DFT results

Compound	Space group	System	Functional	Remark	Result
HfZrO4	Pc	Ta on Hf's site next to a vacancy of O, polar orthorhombic phase, Hf and Zr in alternate (001) planes, charge 0, spin 1/2, on the O site with 2 Hf and 2 Zr at a mean 2.19 Å, about C1 symmetry, nucleus: Hf with 7 O at 2.04 to 2.25 Å, 3.51 Å from the atom with the most spin	DD-PBE0 on HSE06 geometries	-	Voronoi atomic spin population ρ 0.003 electrons
the reaction N2H4* → 2 NH2* on Mo(321) precovered with 3.0 (CH3)3CN per nm²	-	1.67 nm² cell	harmonic transition-state theory on r²SCAN+rVV10//rev-vdW-DF2	the same calculation in rev-vdW-DF2 missed its lab check on clean surfaces' barriers; the layer has a lower arrangement that the search missed; the layer rearranges into a higher form than its reference, and a lower one may exist; the search may have missed a lower arrangement of the layer; any barrier to entering the layer is left out	log10(reaction probability per collision from the gas) at 300 °C, site blocking by the layer ignored 0.0